Simulation summary

Task: estimate the PBEsol result for Sr2ZrTiO6 [I4/m] (+1% uniaxial strain along [001]).
Answer: calculated E_gap 2.71 eV

Q: What does LDA (VWN) give for C3GeTa4 [P-43m] (+1.5% [001] uniaxial strain)?
A: The DOS within ~0.2 eV of E_F is 0.364 states/eV per atom.